Simulation summary

amorphous In-Ga-O with In:Ga = 1:2, O atom (bonded to 1 In and 2 Ga; 2.54 Å from the defect) at an O vacancy holding one H (charge -1; as H on metal; the missing O was bonded to 1 In and 3 Ga; nearest metals In at 2.0 Å, Ga at 2.1 Å, Ga at 2.2 Å, Ga at 2.4 Å and Ga at 3.2 Å)
functional: DFT (r2SCAN)
remark: such values missed their lab check; a learned potential made the glass; metals trap two of the electrons, and in HSE06 such forms are almost never as stable as charge +1
¹⁷O C_Q: 5.36 MHz
electric-field-gradient (EFG) asymmetry η: 0.25

Σ3 (112) symmetric tilt grain boundary about the [1-10] axis in CsCl-type RuAl, with S substituting for Ru, 2.29 solute atoms per nm²
functional: PBEsol + Landauer transport
remark: the same calculation in r2SCAN missed its lab check on pure metals' clean boundaries; may not be converged
solute contribution to the specific grain boundary resistance: 0.553 fΩ m²
specific resistance: 1.18 fΩ m²
mean probability of electron backscattering at the interface: 61.6 %
G/A (Landauer): 0.5246 ×10¹⁵ S/m²

GaAs (F-43m), interstitial Zn at the Ga core of the 30° Shockley partial, Burgers vector 1/6⟨112⟩, line along ⟨110⟩, glide plane (111), core structure: glide set, with its core atoms paired along the line, one defect per 16.0 Å of line
functional: DFT (r2SCAN)
remark: this method missed its lab check in Si; the core shifts or is rebuilt, so it depends on the defects' spacing; includes the potential of a charged line, which depends on the cell
defect–dislocation binding energy at EF = EV + 0.18 eV, positive for attraction: 1.35 eV
defect–dislocation binding energy at EF = EV + 0.88 eV, positive for attraction: 1.35 eV

clean (0001) surface of ruthenium, dicarbonyl(cyclopentadienyl)(ethyl)ruthenium adsorbed on a full inhibitor layer of bis(dimethylamino)dimethylsilane (bound by SiMe2(NMe2)2 → SiC6H17N2* + ½ H2; 1.9 per nm²), 1.57 nm² cell
functional: optB88-vdW//r2SCAN+rVV10
remark: not checked against measurements
adsorption energy for molecular (undissociated) adsorption, negative if favourable: -0.77 eV

α-titanium (P63/mmc, hexagonal), Ge-vacancy complex (V_{Ti}–Ge_{Ti}), in the lowest form on its migration path
functional: DFT (r2SCAN)
remark: a rival form or path lies close; the same calculation in PBEsol missed its lab check
algebraically smallest eigenvalue of Pij, the elastic dipole tensor (positive if the crystal expands): -10.6 eV
middle principal value of the elastic dipole tensor Pij (positive = expands the crystal): -7.9 eV
largest principal value of the elastic dipole tensor (positive for lattice expansion): -5.5 eV

acetone adsorbed on hydroxylated α-Al2O3(0001), with 15.3 bridging OH per nm², coverage 0.73 per nm², intact
functional: r2SCAN+rVV10
minimum H-bond length, surface O-H···O (H···acceptor distance): 1.93 Å
largest change in C-O bond length on adsorption: 0.010 Å

fluorite CoSi2(110) with a flat, clean surface, 120 Å² surface cell
functional: DFT (r2SCAN)
remark: not checked against measurements; the bare face reconstructs in this cell
fraction of reflected electrons with conserved in-plane wavevector: 0.95
interband reflection probability of electrons: 0.31

initially bare amorphous InGaZnO4, after replacing 7.7 O per nm² by 2 Cl each, reaction O(surface) + Cl2(g) → 2 Cl(surface) + 1/2 O2(g), 1.16 nm² cell
functional: RPBE//r2SCAN+rVV10
remark: not checked against measurements; a rebuilt layer, which a real surface needn't reach; one patch of a glass that a learned potential made
integral reaction energy at this coverage, averaged from zero coverage: -0.83 eV

gas-phase reaction AlH3 + NH3 → AlH2(NH2) + H2
functional: ωB97M-V//PBE0-D3(BJ)
remark: not checked against measurements
ΔH_rxn at 298 K: -89.6 kJ mol⁻¹
ΔrG (298 K, 1 bar): -84 kJ mol⁻¹
ΔrG (500 K, 1 bar): -82 kJ mol⁻¹
ΔrG (700 K, 1 bar): -80 kJ mol⁻¹

ZnO (hexagonal, P63mc) with 2.78% Nb occupancy on the Zn site (1.2×10²¹ cm⁻³), periodic array of neutral dopants, at the undoped r2SCAN lattice, site symmetry m, no spin-orbit coupling
functional: DFT (r2SCAN)
remark: not checked against measurements; another form is close in energy, and other methods may prefer it; dopant states pin the Fermi level, so the carrier count is an estimate
root-mean-square matrix element for electron scattering by dopants, multiplied by the cell volume, at wavevector transfer 0.60 Å⁻¹ and 1.05 eV from the band edge: 16 eV Å³

gas-phase reaction GeOF2⁻ → GeOF⁻ + F
functional: ωB97M-V//ωB97X-D3(BJ)
remark: not checked against measurements
dissociation energy (T = 0 K): 3.63 eV

gas-phase reaction Hf(MeCp)2Me(OMe) + H2O → Hf(MeCp)Me(OH)(OMe) + MeCpH
functional: r2SCAN-D4//PBE0-D3(BJ)
remark: not checked against measurements
ΔH_rxn at 298 K: 0.9 kJ mol⁻¹

cubic TiN (titanium nitride) (Fm-3m, cubic), in compression along [110], other stresses relaxed
functional: DFT (r2SCAN)
remark: not checked against measurements; in r2SCAN an instability sets in before the peak
theoretical compressive strength at the first true-stress peak: 139.8 GPa
nominal compressive strain at the stress maximum: 25.1 %
ideal strength to Young's modulus ratio: 0.289

rock-salt magnesium oxide, N–B defect pair (N_{O}–B_{Mg}), in its lowest form at each charge
functional: hybrid DFT (HSE06)
remark: not checked against measurements
relaxation volume of the defect with charge -2, electron chemical potential at the VBM: 15.8 Å³
relaxation volume (charge state -2, electron reservoir at the CBM): -4.8 Å³
minimum dE_f/dε over defect orientations for biaxial tensile strain in the (001) plane, q = -2, EF at the VBM: -324 meV/%
max. slope of formation energy vs. (001) biaxial tensile strain across orientational variants of the defect, q = -2, EF = VBM: -175 meV/%
strain derivative of the defect formation energy for uniaxial stress along [110] (tensile strain positive), charge state -2, EF at the VBM, minimum over defect orientations: -155 meV/%
upper limit over orientations of the formation energy vs. tensile strain slope, uniaxial stress along [110], charge -2, Fermi energy at the valence band edge: -84 meV/%

interstitial H at the (211) twin boundary in θ-CuAl2, 1.36 solute atoms per nm²
functional: LAK + Landauer transport
remark: the same calculation in r2SCAN missed its lab check on pure metals' clean boundaries; may include another fault beside the boundary; may not be converged
solute contribution to the specific grain boundary resistance: 0.037 fΩ m²
specific resistance: 0.985 fΩ m²
mean probability of electron backscattering at the interface: 47.9 %
G/A (Landauer): 0.4861 ×10¹⁵ S/m²

aqueous-phase reaction between SiF3(GeH3) and H2O2 forming SiF3(OGeH3) and H2O, undissociated molecules at 1 mol/L in pure water, no explicit solvent
functional: ωB97M-V/C-PCM//B3LYP-D4
remark: checked against only a few measurements
ΔG_rxn at 25 °C: -467.4 kJ mol⁻¹

hydroxylated β-Ga2O3(010) surface (initially 5.8 terminal OH nm⁻² and 5.8 bridging OH nm⁻²) at an adsorbed HCl coverage of 1.5 nm⁻², 1.37 nm² cell
functional: r2SCAN+rVV10
remark: from a provisional projection
mean ICOHP in the starting surface of the gallium–oxygen back bonds that remain intact, surface Ga subsequently bonded to 1 added Cl: -4.82 eV
ICOHP_avg,after of retained Ga–O back bonds for surface Ga coordinated by 1 added Cl: -4.77 eV

tailed-C7 adsorbed on Mo(110), tailed-C7: a ring of six bare carbon atoms with a seventh on it
functional: rev-vdW-DF2
nearest-neighbour C_ads–Mo_surf distance: 2.03 Å
longest carbon-carbon bond length in the adsorbate: 1.50 Å

SiF2/hydroxylated anatase TiO2(001), terminal OH density 4.7 nm⁻², coverage 0.78 per nm², intact
functional: RPBE-D3//r2SCAN+rVV10
remark: not checked against measurements; the gap nearly closes, so it's sensitive to the cell and method; the real surface's reconstruction is left out; a bond of the surface opens
Ead (negative values indicate attraction to the surface): -1.93 eV

H_O at the 180° domain wall on (010) in polar orthorhombic Hf0.5Zr0.5O2 (space group Pca2_1), with the tetragonal pattern kept and the polar layers in register, cations ordered in planes that alternate along c, charge +1, defect at (0.25, 0.75, 0.25) of the non-polar parent's cell, 3-fold O site, one defect per 53 Å² of wall, wall moving with oxygen staying in its cation tetrahedron
functional: LDA on r2SCAN+rVV10 geometries
remark: not checked against measurements
ΔE‡ for motion of the undefected domain wall, same area of wall: 0.080 eV

bixbyite In2O3 (Ia-3), vacancy of In next to a vacancy of O, charge 0, spin 1/2, on the In site with 6 O at a mean 2.19 Å, about C1 symmetry, nucleus: In with 6 O at 2.11 to 2.22 Å, 4.66 Å from the atom with the most spin
functional: hybrid DFT (HSE06)
remark: this charge is never the stable one; the isotropic part lacks core polarization
isotropic part of the ¹¹⁵In hyperfine interaction: -11.8 MHz
anisotropic ¹¹⁵In hyperfine interaction constant b (A∥ = a + 2b): 0.50 MHz

transition state of the gas-phase oxidative addition Ir(C2H4)(acac) + NH3 → IrH(C2H4)(acac)(NH2), singlet path; acac: acetylacetonate
functional: ωB97X-D3(BJ)
absolute value of the imaginary frequency: 984 cm⁻¹
Hirshfeld group charge Q of the atoms originating from the first reactant: 0.03 e

(110) superlattice composed of the perovskites SrTiO3 and BaZrO3, 3 and 1 cation planes in turn, stress-free, space group Pmc21, pseudocubic axes a ≤ b, single domain at 0 K and fixed strain
functional: DFT-PBEsol
remark: the same calculation in r2SCAN+rVV10 missed its lab check; the cell is polar, so this may be a frozen ferroelectric's response; its symmetry isn't settled; omits the quantum motion that keeps real SrTiO3 non-polar
smallest principal value of the zero-frequency dielectric tensor: 34.8
middle eigenvalue of ε_static: 101
largest principal static dielectric constant: 280

orthorhombic OsScB2 (Pnma, orthorhombic), r2SCAN structure, axes b < a < c
functional: PBEsol + Boltzmann transport with a constant mean free path
remark: the same calculation in r2SCAN missed its lab check
apparent carrier concentration from the magnitude of the mean Hall coefficient at 295 K: 2.08 ×10²² cm⁻³
μH/λ at 295 K (mean free path λ in nm): 1.03 cm²/(V s)